Relaxed structures from a DFT study of N on O's site near the interface of amorphous HfO2 on amorphous InGaZn4O7

They can include metastable forms and reference structures, such as a clean host or a free molecule. Learned potentials proposed many of the starting structures, and made any amorphous part.

A periodic cell (Ga11Hf40In11NO156Zn44, charge -1), relaxed in HSE06:
263
Lattice="11 0 0 0 11 0 0 0 26.5684" pbc="T T T"
O 4.409 8.571 0.188
O 10.942 7.105 0.54
O 2.941 6.467 0.657
In 1.497 2.485 0.836
O 6.793 8.951 0.928
O 9.713 9.5 0.863
Zn 7.353 7.096 1.1
Zn 0.18 10.767 1.054
O 6.178 5.545 1.325
Zn 5.925 1.799 1.383
Zn 2.847 8.362 1.437
O 1.279 4.449 1.458
In 7.97 10.516 1.547
O 1.82 9.922 1.648
O 5.242 10.972 1.589
O 10.896 1.569 2.035
Zn 4.424 6.034 1.951
Zn 3.353 0.06 2.058
Zn 10.179 7.93 2.165
O 7.854 1.425 2.29
O 2.657 1.858 2.456
Zn 5.558 9.131 2.502
O 5.449 3.198 2.62
O 8.919 4.107 2.696
Zn 6.94 4.365 2.695
Ga 9.335 2.347 2.767
O 8.457 7.218 2.784
O 4.251 7.798 2.887
Zn 1.494 5.149 3.197
O 3.47 5.41 3.614
O 7.075 9.94 3.589
Zn 1.027 1.812 3.709
In 3.759 3.195 3.719
O 0.138 6.477 3.675
O 10.272 9.148 3.928
O 3.986 10.581 4.001
In 9.071 5.683 4.124
Zn 5.782 0.217 4.364
O 1.75 3.506 4.435
Zn 8.223 8.629 4.391
O 9.975 1.865 4.511
O 7.113 4.869 4.629
Ga 3.658 7.05 4.577
O 2.208 8.322 4.627
Zn 10.138 10.926 4.715
Ga 0.417 7.93 4.776
O 5.021 2.069 5.05
O 1.286 0.292 5.104
Ga 2.75 10.021 5.155
Zn 6.369 3.359 5.482
O 8.293 7.178 5.673
O 5.056 7.373 5.722
Zn 1.058 4.657 5.909
O 10.054 4.942 5.87
Zn 9.576 3.044 6.093
Zn 6.542 6.136 6.082
O 8.931 10.438 6.142
O 2.365 6.053 6.316
O 6.026 10.846 6.381
O 0.085 7.92 6.58
Ga 1.202 1.333 6.653
Zn 4.682 1.292 6.771
O 7.776 2.421 6.75
Zn 5.367 8.984 6.756
Ga 7.691 0.509 6.949
O 0.471 2.97 6.934
O 5.377 4.511 6.9
O 3.312 9.518 6.884
In 9.476 6.555 7.322
O 2.866 1.137 7.424
Zn 10.197 9.555 7.366
Zn 3.721 5.29 7.496
Zn 1.991 7.632 7.559
O 0.169 0.26 7.737
O 7.648 5.525 8.004
In 6.6 3.655 8.421
O 6.352 8.344 8.369
O 5.258 2.02 8.505
Ga 2.669 10.45 8.472
Zn 0.656 3.884 8.721
O 10.685 5.565 8.741
O 7.707 0.258 8.76
O 9.406 8.386 8.757
O 2.62 4.14 8.916
O 3.514 6.886 8.866
O 1.493 9.059 8.858
Zn 3.337 2.348 9.21
Ga 0.267 0.915 9.459
Zn 4.641 8.353 9.48
Zn 5.751 0.529 9.616
In 6.745 6.459 9.616
O 4.202 10.248 9.603
O 2.064 0.761 9.847
O 10.705 2.584 9.816
In 7.713 9.339 9.805
O 5.365 4.898 10.04
In 10.948 8.936 10.29
Zn 8.259 1.351 10.442
O 7.375 3.122 10.403
O 10.135 10.867 10.398
In 3.318 5.507 10.46
Ga 10.276 5.921 10.468
O 8.432 6.12 10.886
O 6.07 7.985 10.868
O 4.083 2.091 11.046
O 0.511 7.126 11.086
O 6.911 10.979 11.097
Zn 5.575 3.352 11.366
O 8.935 8.864 11.49
In 3.336 10.979 11.537
Zn 8.422 4.27 11.638
O 10.421 4.554 11.716
Zn 10.76 2.627 11.775
O 1.602 9.806 11.938
O 2.303 4.609 12.078
O 3.712 6.924 12.06
Zn 2.053 7.955 12.179
Zn 9.423 10.614 12.247
O 9.078 1.597 12.3
Zn 2.745 2.675 12.392
Zn 8.305 7.389 12.557
Ga 5.167 7.951 12.583
O 4.719 9.74 12.585
Zn 6.373 10.79 12.949
O 1.021 1.832 12.962
Zn 0.534 5.464 13.087
O 5.14 4.019 13.169
O 6.546 7.033 13.428
O 3.721 0.935 13.455
O 8.171 4.1 13.556
Zn 3.469 5.101 13.634
Zn 1.049 10.855 13.695
O 6.536 1.624 13.784
O 1.394 7.123 13.789
Ga 8.266 2.274 13.873
O 9.559 6.653 13.887
O 10.202 9.967 13.883
Zn 6.485 5.09 13.982
O 7.173 9.597 14.285
O 2.942 3.193 14.39
Zn 10.745 8.12 14.36
O 10.915 4.262 14.635
Zn 4.071 10.262 14.613
Hf 4.798 2.24 14.679
O 4.516 8.204 14.72
O 2.184 9.716 14.895
Hf 1.121 2.684 14.976
O 9.306 1.529 15.188
Hf 9.271 5.258 15.363
O 3.094 5.754 15.443
Hf 2.58 7.713 15.441
Hf 8.745 10.324 15.386
Hf 6.507 7.851 15.54
O 0.978 0.847 15.579
O 7.262 5.896 15.616
O 4.764 0.695 16.016
O 5.08 3.769 16.035
O 8.475 8.346 16.112
O 8.18 3.755 16.224
O 0.65 7.939 16.174
O 7.53 0.466 16.541
O 10.256 9.99 16.623
O 1.808 3.312 16.791
Hf 1.309 10.28 16.872
O 5.382 6.588 17.014
O 5.872 9.114 17.009
Hf 3.362 4.628 17.133
O 9.818 6.033 17.131
Hf 8.713 2.07 17.238
O 2.907 8.784 17.195
Hf 6.583 4.712 17.377
Hf 10.105 8.038 17.491
Hf 5.843 0.084 17.671
O 1.932 0.719 18.061
O 10.229 3.515 18.051
Hf 4.474 7.931 18.201
O 10.146 1.036 18.288
O 7.226 2.87 18.33
O 2.967 6.239 18.3
Hf 0.887 2.314 18.509
O 4.866 4.27 18.492
O 7.67 5.79 18.72
O 0.323 9.408 18.656
O 8.734 8.678 18.909
O 7.495 0.317 18.999
O 4.734 9.889 18.964
O 5.068 1.496 19.196
O 2.305 3.82 19.179
Hf 9.534 5.104 19.189
O 0.288 6.88 19.319
Hf 9.352 10.613 19.578
O 5.638 7.446 19.843
Hf 4.162 3.238 20.09
Hf 1.832 5.69 20.082
Hf 7.193 1.998 20.335
Hf 7.656 7.733 20.326
O 8.646 3.636 20.37
Hf 1.066 8.785 20.389
O 0.623 2.006 20.506
O 2.38 10.33 20.536
Hf 4.334 10.986 20.544
O 2.761 7.581 20.588
O 10.94 4.687 20.716
O 8.975 1.134 20.844
O 8.97 6.417 20.915
O 5.876 3.435 21.086
O 10.871 10.357 21.058
O 3.311 1.676 21.171
O 3.528 4.977 21.185
O 8.356 9.524 21.268
O 6.14 0.522 21.411
Hf 10.015 2.746 21.562
Hf 4.672 7.421 21.681
Hf 1.565 0.713 21.846
O 4.677 9.474 21.895
O 10.931 8.012 22.067
O 6.686 8.034 22.172
O 1.385 5.981 22.298
Hf 10.208 5.911 22.46
O 7.794 2.541 22.642
O 5.73 5.917 22.62
Hf 9.855 9.876 22.848
Hf 6.529 10.087 22.764
O 10.818 1.171 22.928
O 1.677 3.29 22.952
Hf 6.492 4.086 22.963
O 1.68 9.732 22.975
Hf 2.925 4.685 23.148
O 10.258 3.962 23.176
O 8.25 5.52 23.418
O 3.537 7.292 23.355
Hf 1.51 7.75 23.48
O 4.594 3.519 23.617
O 8.257 10.899 23.554
O 2.324 1.044 23.77
O 8.796 8.295 23.793
Hf 7.085 7.097 24.093
O 5.73 0.606 24.189
Hf 0.515 2.476 24.488
O 10.929 6.725 24.459
O 5.986 8.891 24.505
Hf 7.724 1.529 24.64
O 10.788 9.633 24.691
Hf 4.031 1.853 24.912
O 7.168 3.598 24.944
Zn 9.111 4.165 24.871
O 2.436 5.7 24.859
Hf 1.902 10.48 25.014
O 9.517 2.111 25.079
O 5.577 6.13 25.242
O 2.142 8.424 25.295
Hf 3.887 7.183 25.469
O 2.356 2.952 25.58
Hf 9.841 8.099 25.628
O 10.945 4.127 25.715
N 3.642 0.074 25.864
O 8.183 6.992 25.897
O 0.779 0.882 26.049
Hf 5.503 10.193 26.082
Zn 5.893 4.432 26.242
O 7.24 0.427 26.311
O 5.107 2.664 26.388
Hf 1.077 5.623 26.398

A periodic cell (Ga11Hf40In11O157Zn44), relaxed in r2SCAN:
263
Lattice="11 0 0 0 11 0 0 0 26.5684" pbc="T T T"
O 1.354 0.331 0.015
O 4.247 8.789 0.172
O 0.119 6.846 0.26
O 3.015 6.433 0.72
O 7.107 8.9 0.719
Zn 5.548 1.819 0.768
O 9.957 9.153 0.884
In 1.443 2.185 1.034
Zn 7.338 6.923 1
O 6.194 5.363 1.286
Zn 0.355 10.391 1.448
O 5.194 0.029 1.549
O 1.272 4.228 1.564
Zn 2.946 8.219 1.71
Zn 4.51 5.895 2.035
Zn 10.385 7.338 1.951
O 10.91 1.286 2.192
O 1.924 9.668 2.241
In 8.374 9.616 2.27
Zn 3.444 10.851 2.41
O 5.655 2.68 2.485
O 8.552 7.078 2.524
O 8.059 0.737 2.612
O 2.74 1.678 2.586
Zn 6.963 4.076 2.599
O 8.899 3.804 2.711
Ga 9.316 2.035 2.909
O 4.257 7.568 3.006
Zn 1.499 4.974 3.291
Zn 6.182 0.742 3.406
O 3.532 5.177 3.587
O 0.155 6.432 3.556
In 3.891 3.054 3.722
Zn 1.057 1.727 3.839
Zn 5.37 8.8 3.903
O 10.099 9.184 3.939
O 7.03 9.648 3.876
In 8.984 5.607 4.068
O 4.184 10.389 4.211
O 1.816 3.39 4.505
O 7.004 4.841 4.464
O 10.054 1.8 4.658
Ga 3.512 6.783 4.725
Ga 0.342 7.943 4.665
O 2.171 8.207 4.659
O 5.236 1.975 4.947
Zn 10.236 10.886 4.889
O 1.328 0.18 5.159
Zn 8.219 8.865 5.186
Ga 2.751 9.892 5.203
Zn 6.48 3.332 5.52
O 5.092 7.454 5.555
O 8.252 7.049 5.679
O 10.09 4.916 5.792
Zn 1.094 4.601 5.917
Zn 6.499 6.098 6.025
Zn 9.635 3.031 6.174
O 2.493 5.983 6.225
O 8.97 10.308 6.278
O 0.088 7.853 6.503
Zn 4.763 1.138 6.618
O 6.079 10.73 6.623
Ga 1.269 1.345 6.661
O 7.835 2.39 6.759
Zn 5.344 8.96 6.822
O 5.44 4.554 6.852
O 3.286 9.351 6.939
Ga 7.717 0.482 6.995
O 0.536 2.991 6.976
In 9.519 6.484 7.322
O 2.951 1.05 7.354
Zn 3.76 5.2 7.543
Zn 2.006 7.635 7.512
Zn 10.441 9.495 7.51
O 0.106 0.356 7.701
O 7.764 5.41 8.033
O 6.401 8.235 8.329
O 5.278 1.991 8.429
In 6.656 3.599 8.407
Ga 2.679 10.419 8.461
O 10.807 5.591 8.743
O 7.814 0.282 8.813
Zn 0.708 3.882 8.754
O 3.457 6.894 8.823
O 9.454 8.332 8.793
O 1.351 9.112 8.763
O 2.67 4.113 8.883
Zn 3.401 2.314 9.133
Ga 0.26 0.948 9.444
Zn 4.662 8.311 9.413
Zn 5.789 0.474 9.502
In 6.777 6.416 9.565
O 4.21 10.203 9.586
O 2.077 0.768 9.79
O 10.712 2.621 9.835
In 7.75 9.32 9.773
O 5.335 4.91 10.017
Zn 8.232 1.381 10.445
In 3.289 5.512 10.438
Ga 10.299 5.938 10.449
In 10.961 8.946 10.377
O 10.181 10.893 10.435
O 7.365 3.147 10.454
O 6.079 7.991 10.823
O 8.453 6.163 10.891
O 4.053 2.127 11.032
O 0.557 7.108 11.136
O 6.877 10.985 11.086
Zn 5.56 3.372 11.333
In 3.362 0.023 11.487
O 8.937 8.902 11.524
Zn 8.42 4.311 11.627
O 10.409 4.585 11.737
Zn 10.766 2.663 11.771
O 1.617 9.826 11.926
O 2.26 4.635 12.082
O 3.726 6.887 12.133
Zn 2.112 7.99 12.163
Zn 9.369 10.675 12.225
O 9.075 1.647 12.288
Zn 2.729 2.714 12.364
Zn 8.269 7.41 12.518
Ga 5.186 7.982 12.47
O 4.678 9.745 12.598
Zn 6.344 10.813 12.913
O 1.012 1.871 12.999
Zn 0.584 5.53 13.018
O 5.142 4.043 13.156
O 6.502 7.097 13.43
O 3.716 0.982 13.458
O 8.175 4.178 13.579
Zn 3.505 5.199 13.565
Zn 1.032 10.922 13.626
O 6.525 1.648 13.775
Ga 8.235 2.337 13.812
O 1.366 7.218 13.779
O 9.509 6.756 13.889
O 10.187 10.063 13.872
Zn 6.46 5.147 13.95
Zn 10.719 8.214 14.275
O 7.095 9.648 14.3
O 2.958 3.274 14.392
Hf 4.793 2.289 14.645
O 10.932 4.369 14.641
Zn 4.047 10.321 14.59
O 4.459 8.321 14.834
O 2.123 9.85 14.906
Hf 1.133 2.792 14.958
O 9.246 1.599 15.16
Hf 9.262 5.336 15.302
Hf 8.69 10.4 15.336
O 3.091 5.85 15.387
Hf 2.529 7.803 15.41
Hf 6.46 7.914 15.504
O 7.229 5.971 15.599
O 0.896 1.013 15.678
O 4.739 0.775 16.033
O 5.11 3.853 16.01
O 0.593 8.034 16.144
O 8.419 8.425 16.11
O 8.175 3.864 16.245
O 7.514 0.508 16.57
O 10.188 10.095 16.596
O 1.841 3.429 16.81
Hf 1.248 10.382 16.842
Hf 3.402 4.73 17.043
O 5.321 6.605 17.008
O 5.846 9.155 17.036
O 9.774 6.105 17.118
Hf 8.718 2.141 17.15
O 2.818 8.86 17.214
Hf 6.555 4.783 17.323
Hf 10.046 8.13 17.417
Hf 5.8 0.112 17.651
O 10.224 3.574 18.012
O 1.929 0.771 18.087
Hf 4.409 8.017 18.145
O 10.098 1.113 18.293
O 7.183 2.863 18.267
O 2.933 6.287 18.267
Hf 0.908 2.387 18.453
O 4.855 4.306 18.484
O 0.222 9.526 18.625
O 7.624 5.919 18.729
O 8.699 8.733 18.904
O 7.39 0.266 19.039
O 4.67 9.955 18.985
Hf 9.529 5.172 19.093
O 5.039 1.564 19.255
O 2.281 3.835 19.266
O 0.304 6.979 19.276
Hf 9.313 10.674 19.514
O 5.578 7.452 19.771
Hf 1.827 5.759 20.007
Hf 4.145 3.311 20.078
Hf 7.119 2.025 20.213
Hf 7.612 7.662 20.17
O 8.549 3.716 20.311
Hf 1.017 8.855 20.3
O 0.603 2.07 20.479
O 2.333 10.419 20.492
Hf 4.289 0.052 20.578
O 10.93 4.747 20.593
O 2.723 7.689 20.575
O 8.879 1.187 20.791
O 8.985 6.461 20.84
O 3.65 5.2 21.046
O 10.806 10.433 21.039
O 5.894 3.477 21.103
O 3.255 1.739 21.26
O 8.286 9.579 21.311
Hf 9.947 2.799 21.43
O 6.097 0.615 21.507
Hf 4.648 7.445 21.57
Hf 1.472 0.75 21.802
O 4.702 9.458 21.828
O 10.906 8.084 21.946
O 6.691 7.945 22.085
O 1.442 5.987 22.216
Hf 10.254 5.958 22.341
Hf 6.604 10.009 22.598
O 5.584 5.927 22.719
O 10.665 1.306 22.83
O 7.959 2.641 22.751
Hf 9.765 9.99 22.825
Hf 6.641 4.156 22.899
O 1.695 9.8 22.884
O 10.404 4.007 23.024
Hf 3.293 5.059 23.072
O 2.184 3.473 23.317
O 8.235 5.608 23.293
O 3.517 7.27 23.323
Hf 1.501 7.802 23.304
O 8.139 0.007 23.576
O 4.76 3.643 23.6
O 1.88 1.142 23.902
O 8.736 8.424 23.854
O 4.637 0.648 23.957
Hf 7.039 7.194 24.062
O 10.909 6.833 24.194
Hf 0.321 2.749 24.363
O 6.093 9.059 24.462
Hf 3.553 2.333 24.583
O 10.802 9.724 24.647
Hf 7.994 1.728 24.663
O 2.605 5.612 24.934
Hf 1.82 10.413 24.948
O 7.246 3.727 25.016
O 3.977 0.15 25.211
Zn 8.899 4.889 25.175
O 2.099 8.413 25.177
O 9.77 1.879 25.334
O 5.596 6.361 25.332
O 10.67 4.366 25.574
Hf 3.795 7.249 25.566
Hf 9.947 8.059 25.575
O 1.855 3.031 25.773
O 8.328 6.742 25.793
O 6.773 0.851 26
Zn 5.761 4.497 26.126
O 4.541 2.993 26.207
Hf 1.257 5.247 26.435
Hf 5.784 10.039 26.375
